First-principles data

## alpha-quartz SiO2 [P3221], B on Si's site next to C on Si's site, charge 0, C1 symmetry, local vibrational mode: the 4th highest of 6
r2SCAN results
remark: may lie within the host's longitudinal optical band
mode kinetic energy fraction on the defect C: 0.47
fractional contribution to the mode's kinetic energy from the larger contributor of 2 oxygen atoms 1.34 Å from the defect's carbon: 0.14
proportion of the vibrational mode's kinetic energy carried by an O neighbour 1.34 Å away from the C of the defect (lesser share of 2 such neighbours): 0.08
vibration angle of the defect's C atom with respect to the c-axis: 74 °

## a-In–Ga–Zn–O with cation ratio In:Ga:Zn = 1:1:2, Ga atom (bonded to 4 O; 2.98 Å from the defect) at an O vacancy (charge +2; the missing O was bonded to 1 Ga and 2 Zn; nearest metals Zn at 2.4 Å, Zn at 2.5 Å, Ga at 3.0 Å, Zn at 3.6 Å and Zn at 3.6 Å)
r2SCAN results
remark: such values missed their lab check; a learned potential made the glass
⁷¹Ga quadrupole coupling constant (C_Q): 21.0 MHz
EFG tensor asymmetry: 0.58

## TaN [P-62m, No. 189], O<sub>i</sub> center, in equilibrium with H<sub>2</sub>O and H<sub>2</sub> at 1 bar each, compound phases excluded
PBEsol on rescaled r2SCAN geometries results
remark: not checked against measurements
log₁₀ solubility of O (O/host atomic ratio) at 100 °C: -6.6
log₁₀ solubility of O (O/host atomic ratio) at 400 °C: -4.9
log₁₀ solubility of O (O/host atomic ratio) at 800 °C: -4.0

## a free-standing (101) film of 4 cation layers cut from anatase (I41/amd) TiO2, 2×1 cell, with 2 H2O taken up on each face per 39 Å² cell
PBEsol on r2SCAN+rVV10 geometries results
remark: not checked against measurements; these methods wrongly put other TiO2 phases below rutile
energy relative to bulk rutile (P42/mnm) and isolated H<sub>2</sub>O at 0 K: -86.7 meV per cation
bulk energy difference ΔE (parent crystal minus P42/mnm rutile): -63.4 meV per cation

## InGaZnO<sub>4</sub> in the amorphous phase, O atom (neighbours In at 2.11 Å (which has 5 O), In at 2.12 Å (5 O), In at 2.13 Å (5 O); 2.77 Å from the defect) at an O vacancy holding one H (charge +1; as H on metal; the missing O was bonded to 1 In, 1 Ga and 1 Zn; nearest metals Ga at 2.0 Å, Zn at 2.0 Å, In at 2.5 Å, Zn at 3.2 Å and In at 3.4 Å)
r2SCAN results
remark: such values missed their lab check; a learned potential made the glass
¹⁷O QCC (C_Q): 5.90 MHz
EFG tensor asymmetry: 0.43

## interfacial Co in the Cu(111)/TaN(111) coincidence cell (rocksalt TaN terminated by Ta), 1 solute per 0.72 nm², 13:9 surface unit cell match, twist angle 13.9°, TaN strain -2.3% and -2.3%
r2SCAN results
remark: not checked against measurements; an idealized interface, with no sites tried inside the TaN; the partner has distorted; the conductor would break within itself first
E<sub>seg</sub>^FS, solute from a bulk substitutional site in Cu to the Cu fracture surface (negative = binding): 0.01 eV

## Cd-substituted GaN (P63mc, Ga-site dopant fraction 2.08%, dopant density 9.2×10²⁰ cm⁻³), neutral dopants in a periodic supercell, undoped r2SCAN lattice parameters, without SOC
LAK on r2SCAN geometries results
remark: not checked against measurements
free holes per dopant: 1

## Si, Zn<sub>Si</sub>–Cu<sub>i</sub> pair, charge -1, atom: Zn with 4 Si at 2.27 to 2.44 Å and 1 Cu at 2.30 Å, part of the defect
HSE06 ΔSCF on r2SCAN geometries results
remark: such values missed their lab check, which had only other elements; one k-point can split like atoms by about 0.3 eV
Zn 2p XPS chemical shift vs. Zn on the Si site (q = -2): 0.72 eV